Task: estimate the r²SCAN+rVV10 result for one P atom on free-standing monolayer h-BN with a divacancy (where it lands) (remark: bonds of the sheet break open).
Answer: total magnetic moment μ_tot (spin contribution) 1 μ_B

Task: estimate the harmonic transition-state theory on RPBE//rev-vdW-DF2 result for loss of one H atom from adsorbed CHOH to the surface, forming HCO* and H*, on Si-terminated NiSi₂(111).
Answer: log10 of the rate constant of the forward reaction in s⁻¹ at 200 °C 10.6, log10 of the rate constant of the forward reaction in s⁻¹ at 300 °C 11.0, log10 of the rate constant of the forward reaction in s⁻¹ at 400 °C 11.4 and log₁₀(k_−1/s⁻¹), reverse step, per site with θ = 1 for each reacting adsorbate, T = 300 °C 7.0

Q: What does r2SCAN give for one C atom captured by the Si monovacancy in IrSi (iridium monosilicide) [No. 62] (C next to 4 Ir, including the vacancy's formation, C taken from diamond, removed Si referred to the pure element) (remark: not checked against measurements)?
A: The solution energy without ZPE correction is 4.18 eV.

Q: What does transition-state theory on rev-vdW-DF2//r²SCAN+rVV10 give for the reaction C (second layer) + Si (top layer) → C (top layer) + Si (second layer) (direct exchange between the top two layers; the two bonded atoms swap places directly, with no adatom or vacancy to help) on H/Si(001)-(2×1) with ε∥ = −3.0% (2.22 nm² cell) (remark: not checked against measurements)?
A: The lg(k/s⁻¹) at 400 °C is -9.1, the lg(k/s⁻¹) at 600 °C is -3.8, the lg(k/s⁻¹) at 800 °C is -0.6 and the lg(k/s⁻¹) at 1000 °C is 1.7.

Task: estimate the CCSD(T)//PBE0-D3(BJ) result for the gas-phase reaction BiPh3 + NH3 → BiPh2(NH2) + C6H6 (remark: not checked against measurements).
Answer: ΔrH(298 K) 4.5 kJ/mol

Task: estimate the PBEsol result for the (109)[010] symmetric tilt grain boundary in MoSi₂ with the C11b structure (remark: not checked against measurements).
Answer: W_sep 3.97 J/m^2

Task: estimate the r²SCAN+rVV10 result for rs-GaN with 4.17 cation% Zn and 4.17 cation% Zr (stress-free, one quasi-random Ga44Zn2Zr2N48 cell) (remark: this method missed its lab check).
Answer: relative energy (wurtzite phase = 0) 795.9 meV per formula unit

Q: What does transition-state theory on rev-vdW-DF2//r²SCAN+rVV10 give for the reaction HexSH → C6H13* + S* + H* (in which further bonds part too; HexSH = hexanethiol) on bare Mo(110) slab (1.12 nm² cell, gas at 10 Pa) (remark: this method missed its lab check on sticking probabilities; crowded by its periodic images; other bonds change too; with estimated vibrations)?
A: The lg(r_net / s⁻¹) per site, competing pathways excluded, T = 150 °C is 3.6, the lg(r_net / s⁻¹) per site, competing pathways excluded, T = 250 °C is 4.3, the lg(r_net / s⁻¹) per site, competing pathways excluded, T = 350 °C is 4.3 and the lg(r_net / s⁻¹) per site, competing pathways excluded, T = 450 °C is 4.3.